DFT results

[optB88-vdW//rev-vdW-DF2] the reaction Ru(EtCp)2* + H* → Ru(EtCp)* + EtCpH* on Ru(0001) precovered with 5.0 H per nm², 1.59 nm² cell, EtCpH: 1-ethylcyclopentadiene (remark: the same calculation in rev-vdW-DF2 missed its lab check on clean surfaces' barriers; the search may have missed a lower arrangement of the layer; only an estimate, as no saddle converged): activation energy Ea (reference: reactants adsorbed separately) = 1.94 eV
[RPBE//rev-vdW-DF2] step in which adsorbed MoO₂I₂ and adsorbed B react to give adsorbed MoO₂I and adsorbed BI on Mo(321) (remark: only an estimate, as no saddle converged; the top lies below the separated reactants or products): activation energy Ea (reference: reactants adsorbed separately) = 0.30 eV
[r2SCAN+rVV10//rev-vdW-DF2] reaction of Rh(CH₂CHCH₂)* with H* forming Rh* and CH₃CHCH₂* on Rh(211) (remark: the same calculation in rev-vdW-DF2 missed its lab check; the slab's lower magnetic state isn't used): activation energy Ea (reference: reactants adsorbed separately) = 0.73 eV
[RPBE//rev-vdW-DF2] RhCl(PF₃)₂* + AlCl₂* → Rh(PF₃)₂* + AlCl₃* step on the (110) surface of RhAl with mixed Al/Rh termination (remark: a lower minimum lies just before the saddle): activation energy Ea (reference: reactants adsorbed separately) = 0.08 eV
[r2SCAN+rVV10//rev-vdW-DF2] Al(C₂H₅)₃Cl* + Ti(CH₃)Cl₂* ⟶ Al(C₂H₅)₂Cl* + Ti(C₂H₅)(CH₃)Cl₂* step at the Al-terminated γ-TiAl (110) slab (remark: the same calculation in rev-vdW-DF2 missed its lab check; the energy of spin polarization is rev-vdW-DF2's; the slab's lower magnetic state isn't used): activation energy Ea (reference: reactants adsorbed separately) = 0.23 eV
[rev-vdW-DF2] hydrogenation of the surface acac ligand to Hacac* by NH₃*, leaving NH₂*, on Ir(211), Hacac: acetylacetone (enol), acac: acetylacetonate (remark: this method missed its lab check; the barrier may be too low, as DFT didn't follow the whole path): activation energy Ea (reference: reactants adsorbed separately) = 1.06 eV
[rev-vdW-DF2] AlH(CH₃)₂Br* + TaBr₄* → Ta(CH₃)Br₄* + AlH(CH₃)Br* step on the (110) surface of Al₃Ta with Al termination (remark: this method missed its lab check; a lower path, on which other bonds change too, may exist; only an estimate, as no saddle converged): activation energy Ea (reference: reactants adsorbed separately) = 2.12 eV
[r2SCAN+rVV10//rev-vdW-DF2] H* + TiBr₄* → HBr* + TiBr₃* on Si-terminated C54-structured TiSi₂(111) (remark: the same calculation in rev-vdW-DF2 missed its lab check): activation energy Ea (reference: reactants adsorbed separately) = 1.32 eV
[rev-vdW-DF2] the reaction Mo(OH)* + H* → Mo* + H2O* on Si-terminated tetragonal MoSi2(112) (remark: this method missed its lab check; the saddle is only one stage's, and another may be higher; DFT didn't follow the whole path): activation energy Ea (reference: reactants adsorbed separately) = 1.70 eV
[optB88-vdW//rev-vdW-DF2] reaction Ni(CH2CHCH2)(Cp)* + H* → Ni(CH2CHCH2)* + CpH* on Si-terminated NiSi2(111) (remark: the same calculation in rev-vdW-DF2 missed its lab check; the path may rise further; only an estimate, as no saddle converged): activation energy Ea (reference: reactants adsorbed separately) = 0.95 eV
[rev-vdW-DF2] reaction Al(CH3CH(CH2)CH3)* + H* → Al* + CH3CH(CH3)CH3* on Al-terminated RuAl(100) (remark: this method missed its lab check; a lower minimum lies just before the saddle): activation energy Ea (reference: reactants adsorbed separately) = 1.33 eV
[r2SCAN+rVV10//rev-vdW-DF2] the reaction Al(CH3CH(CH2)CH3)2* + CoCl2* → Al(CH3CH(CH2)CH3)2Cl* + CoCl* on Al/Co-terminated CoAl(110) (remark: the same calculation in rev-vdW-DF2 missed its lab check; the energy of spin polarization is rev-vdW-DF2's; the program warned about an electronic state; may be too high, as its change with spin is borrowed; the barrier may be too low, as DFT didn't follow the whole path; the slab's lower magnetic state isn't used): activation energy Ea (reference: reactants adsorbed separately) = 0.65 eV
[rev-vdW-DF2] reaction Co(Cp)* + O* → Co(cyclo[CCHCHCHCH])* + OH* on Co(0001) (remark: this method missed its lab check): activation energy Ea (reference: reactants adsorbed separately) = 1.46 eV
[RPBE//rev-vdW-DF2] the reaction MoNCl3* + H* → MoNCl2* + HCl* on Mo/N-terminated β-Mo2N(001) (remark: the program warned about an electronic state; only an estimate, as no saddle converged): activation energy Ea (reference: reactants adsorbed separately) = 2.05 eV
[rev-vdW-DF2] the reaction Al(CH3CH(CH2)CH3)3* + TiF4* → Al(CH3CH(CH2)CH3)3F* + TiF3* on Al-terminated Al3Ti(110) (remark: this method missed its lab check; the saddle is only one stage's, and another may be higher; DFT didn't follow the whole path): activation energy Ea (reference: reactants adsorbed separately) = 1.42 eV
[optB88-vdW//rev-vdW-DF2] the reaction TaNBr4* + H* → TaNBr3* + HBr* on N-terminated ε-TaN(10-11) (remark: the same calculation in rev-vdW-DF2 missed its lab check; close to its periodic image, so may depend on the cell's size; the barrier may be far too high, as the path may not begin at the reactant's lowest pose; only an estimate, as no saddle converged): activation energy Ea (reference: reactants adsorbed separately) = 3.36 eV